According to HSE, hcp Ba in P63/mmc (started as Cmcm) (remark: doubtful: it includes the strain energy of another functional's geometry) has a ΔE vs. BCC of 11.96 meV atom⁻¹.